Within HSE06+D3(BJ), a sheet of Hf2ZrV2Se10 (space group C2/m) (1 layer) (remark: doubtful: this k-mesh is coarse for a metal) is found to have a work function φ of 6.16 eV.
Within BEEF-vdW, IrSn (space group P-3m1) is found to have a density of states within about 0.4 eV of the Fermi energy of 0.423 states/eV per atom.
An In-for-Zn substitution (In_Zn) (4-fold site) in intermetallic CaZn3Al (space group #107) (1 of 15 replaced) was studied in r²SCAN, where its density of states within about 0.4 eV of the Fermi energy equals 0.381 states/eV per atom.
Sn substituting for Al (next to 6 C) in Al2CO (space group R-3m) (1 in 16) was studied in HSE06 (remark: doubtful: it includes the strain energy of another functional's geometry), where its substitution energy equals 5.21 eV.
intermetallic Ba8Pt5 (space group #38) was studied in rev-vdW-DF2, where its density of states within about 0.4 eV of the Fermi energy equals 0.599 states/eV per atom.
Within r²SCAN, HgPb3Te4 (mercury lead telluride) (space group #221) is found to have a mean atomic volume of 33.4 Å³/atom.
Within PBEsol, a neutral Ni monovacancy (V_Ni) (next to 4 Fe, 4 Ni and 4 Pt) in intermetallic Fe4Pt3Ni5 (space group #123) (calculated in a cell of 48 atoms) is found to have a density of states within about 0.4 eV of the Fermi energy of 1.125 states/eV per atom, a spin polarization near E_F of -29.50 %, a total magnetization of the cell of 58.56 Bohr magnetons and a largest on-site spin moment of 2.782 Bohr magnetons.
Within PET-OMat-S (machine-learned potential), the (10-10) surface of intermetallic La3Pt2NiIn3 (space group #189) (slab thickness = 6.6 Å) is found to have a surface energy per unit area of 0.94 J/m².
Within r²SCAN, the (11-20) surface of BaMoF6 (space group R-3m) (3.7 Å film) is found to have a mean nearest-neighbour distance of 2.044 Å, a geometric slab thickness excluding atomic radii of 2.630 Å and a minimum interatomic distance of 1.939 Å.
Within HSEsol, TaMoSi2C4 (space group #156) is found to have a density of states within about 0.4 eV of the Fermi energy of 0.290 states/eV per atom.
Within r²SCAN, the (100) surface of Au5Ag4 (space group I4/mmm) (17.3 Å film) (remark: doubtful) is found to have a density of states within about 0.2 eV of the Fermi energy of 0.317 states/eV per atom.
Within PBEsol, Ba2PtCuZn6 (space group R-3m) is found to have a density of states within about 0.2 eV of the Fermi energy of 0.552 states/eV per atom, an arithmetic mean of the Voigt and Reuss shear moduli of 18.04 GPa, a polycrystalline Young's modulus (Hill) of 49.48 GPa, an elastic stiffness constant C11 of 102.8 GPa, an elastic stiffness constant C12 of 53.95 GPa and an elastic stiffness constant C13 of 47.86 GPa.
Within MVS, ZrPtSi (zirconium platinum silicide) (space group #186) is found to have a density of states within about 0.2 eV of the Fermi energy of 0.224 states/eV per atom.
Mg3PdAu (space group Cmcm) was studied in r²SCAN, where its formation enthalpy equals -0.57 eV/atom.
The (010) surface of CuBSSe (space group #9) (slab thickness = 3.6 Å) was studied in r²SCAN, where its E_vac − E_VBM equals 5.70 eV.
Within PBEsol, the (010) surface of LaTl5Te4 (lanthanum thallium telluride) (space group #12) (slab thickness = 6.9 Å) is found to have an E_vac − E_VBM of 4.23 eV.